[DD-r2SCAN] Si, nitrogen–tin complex (N_i–Sn_Si), M_tot = 1 μ_B at q = 0, M_tot = 0 μ_B at q = -1, metastable state at q = 0: transition level above valence band (0/-1) = 1.03 eV, transition level below conduction band (0/-1) = 0.12 eV
[r2SCAN with HSE06 band edges] HfZrO4 (P-1), oxygen-site bromine (BrO), ordered alloy, 2i site coordinated by 1 Hf, 2 Zr and 1 O, mean distance 2.20 Å (remark: the host's gap may be too narrow; this method missed its lab check): transition level above valence band (+3/+1) = 0.95 eV, transition level below conduction band (+3/+1) = 4.43 eV
[r2SCAN+rVV10 with HSE06 band edges] 2H-MoTe2 (P6_3/mmc), molybdenum-site scandium (ScMo) (remark: less sure for a partly filled d or f shell; a charge may not be stable; this method missed its lab check): transition level above valence band (-2/-3) = 1.12 eV, transition level below conduction band (-2/-3) = 0.07 eV
[HSE] monoclinic ZrO2 (P2_1/c), titanium–nitrogen complex (TiZr–NO), ground-state configuration in each charge state (remark: its two charges lie on unlike sites or axes; not checked against measurements): transition level above valence band (+2/-1) = 2.03 eV, pressure coefficient of the transition level's height above the valence band (+2/-1) = -2 meV/GPa, pressure coefficient of the transition level's depth below the conduction band (+2/-1) = -1 meV/GPa
[r2SCAN with HSE06 band edges] zinc-blende ZnS (F-43m), interstitial W (remark: a lower state may be missing; spin-orbit coupling matters here, and is left out; less sure for a partly filled d or f shell; an unsure finite-size correction; the host's gap may be too narrow): transition level above valence band (+3/+2) = 1.03 eV, transition level below conduction band (+3/+2) = 2.35 eV
[r2SCAN with HSE06 band edges] CuAu-ordered GaAlAs2, aluminum-site rhodium (RhAl), alloy with ordered site occupancies (remark: less sure for a partly filled d or f shell): transition level above valence band (+1/0) = 0.57 eV, transition level below conduction band (+1/0) = 1.28 eV, transition level above valence band (0/-1) = 0.97 eV, transition level below conduction band (0/-1) = 0.88 eV
[r2SCAN+rVV10 + spin-orbit coupling] magnesium atom replacing molybdenum in a free-standing 2H-MoSe2 monolayer (remark: such values missed their lab check): transition level above valence band (-1/-2) = 1.69 eV, transition level below conduction band (-1/-2) = -0.23 eV, transition level relative to the vacuum level (-1/-2) = -3.79 eV
[DD-r2SCAN] corundum (Al2O3), aluminum-site copper (CuAl), spin magnetic moments of 1 and 2 μB in charge states +1 and 0, respectively: transition level above valence band (+1/0) = 1.06 eV, transition level below conduction band (+1/0) = 9.09 eV
[G₀W₀@r2SCAN + r2SCAN relaxation energies] cubic InAl3P4 (P-43m), phosphorus-site bismuth (BiP), alloy with ordered site occupancies (remark: spin-orbit coupling matters here, and is left out; the host's gap may be too narrow; not converged with the cell's size; not checked against measurements): transition level above valence band (+1/0) = 0.29 eV
[r²SCAN] monoclinic HfO2 (P2_1/c), hydrogen–titanium complex (H_i–Ti_Hf), spin magnetic moments of 1 and 2 μB in charge states -2 and -3, respectively (remark: the pair isn't bound at some charges; one charge would lose its carrier to a band; this method missed its lab check): transition level above valence band (-2/-3) = 4.64 eV, transition level below conduction band (-2/-3) = -0.05 eV
[HSE] rutile MgF2 (P4_2/mnm), magnesium-site erbium (ErMg) (remark: a lower state may be missing; a charge may not be stable; the host's gap may be too narrow; this method missed its lab check; 4f levels left out): transition level above valence band (0/-1) = 9.42 eV, transition level below conduction band (0/-1) = 0.05 eV
[r2SCAN+rVV10 on r2SCAN geometries] an extra Ni atom in amorphous HfSiO4, mean over cells' lowest sites (remark: not checked against measurements; a learned potential made the glass): transition level above valence band (+2/+1) = 2.16 eV, transition level above valence band (+1/0) = 3.22 eV, transition level above valence band (0/-1) = 4.17 eV
[r2SCAN with HSE06 band edges] rhombohedral YOF, yttrium-site nickel (NiY) (remark: less sure for a partly filled d or f shell; an unsure finite-size correction; the carriers may be the host's own; a charge may not be stable; the host's gap may be too narrow; this method missed its lab check): transition level above valence band (-2/-3) = 6.22 eV, transition level below conduction band (-2/-3) = 0.42 eV
[DD-RSH-CAM] monoclinic GaAl7N8 (Cm), gallium-site silver (AgGa), alloy with ordered site occupancies (remark: less sure for a partly filled d or f shell): transition level above valence band (+4/+1) = 0.31 eV, transition level below conduction band (+4/+1) = 5.67 eV, transition level above valence band (+1/0) = 1.58 eV, transition level below conduction band (+1/0) = 4.41 eV, transition level above valence band (0/-1) = 2.30 eV, transition level below conduction band (0/-1) = 3.69 eV
[DD-RSH-CAM + a hydrogenic model with r2SCAN's band mass] tetragonal Al2SbAs (P-4m2), aluminum-site tin (SnAl), alloy with ordered site occupancies (remark: spin-orbit coupling matters here, and is left out; this method missed its lab check): transition level above valence band (+1/0) = 1.40 eV, transition level below conduction band (+1/0) = 0.02 eV
[r2SCAN with HSE06 band edges] alpha-quartz GeO2 (P3_121), germanium-site gold (AuGe) (remark: not converged with the cell's size; spin-orbit coupling matters here, and is left out; less sure for a partly filled d or f shell; an unsure finite-size correction; a charge may not be stable; the host's gap may be too narrow): transition level above valence band (+3/+2) = 1.23 eV, transition level below conduction band (+3/+2) = 4.26 eV
[DD-PBE0 on r2SCAN geometries] amorphous ZrSiO4 with one added Ag atom, mean of per-cell minimum-energy sites (remark: not checked against measurements; a learned potential made the glass; a charge between them is left out, as it didn't stay on the guest): transition level above valence band (+1/-1) = 5.25 eV
[DD-RSH-CAM] cubic La2O3, lanthanum-site aluminum (AlLa), 24d site, 6-fold O coordination, mean distance 2.45 Å (remark: the carriers may be the host's own; r2SCAN misplaces the host's 4f levels; a charge may not be stable; the host's gap may be too wide): transition level above valence band (+2/0) = 2.35 eV, transition level below conduction band (+2/0) = 3.87 eV
[DD-r2SCAN] diamond-cubic Ge (Fd-3m), Bi on Ge's site next to S on Ge's site, net spin 0 μB at charge +1 and 1 μB at charge 0 (remark: it has rearranged away from the named sites; one charge is never the lowest (negative U)): transition level above valence band (+1/0) = 0.61 eV, transition level below conduction band (+1/0) = 0.09 eV
[r2SCAN+rVV10] In adatom defect on a suspended 1T-ZrS2 monolayer (remark: such values missed their lab check): transition level above valence band (+2/+1) = -0.44 eV, transition level below conduction band (+2/+1) = 1.97 eV, transition level relative to the vacuum level (+2/+1) = -7.24 eV
[HSE] 1T-HfS2 (P-3m1), iron at an interstitial site (Fe_i) (remark: a lower state may be missing; less sure for a partly filled d or f shell; this method missed its lab check): transition level above valence band (+2/+1) = 1.47 eV, transition level below conduction band (+2/+1) = 0.39 eV, transition level above valence band (+1/0) = 1.79 eV, transition level below conduction band (+1/0) = 0.07 eV
[r²SCAN] 4H-SiC, hydrogen–chlorine complex (H_i–Cl_C), quasi-cubic C site, spin moment 0 μB in charge state +2 and 1 μB in charge state +1 (remark: depends on the cell's size; this method missed its lab check): transition level above valence band (+2/+1) = 1.80 eV, transition level below conduction band (+2/+1) = 0.81 eV
[r²SCAN] an extra Sb atom in amorphous SiBCN with 8% H, mean over cells' lowest sites (remark: not checked against measurements; the glass is a bond-switching model; the guest binds to a flaw of the glass in some cells; an electronic state is unsure; charge or spin leaves the guest in some cells): transition level above valence band (+1/0) = 0.67 eV
[r2SCAN+rVV10 with HSE06 band edges] cubic Mg3CdTe4 (P-43m), cadmium-site cobalt (CoCd), alloy with ordered site occupancies (remark: spin-orbit coupling matters here, and is left out; less sure for a partly filled d or f shell; the host's gap may be too narrow; this method missed its lab check): transition level above valence band (0/-1) = 2.18 eV, transition level below conduction band (0/-1) = 0.57 eV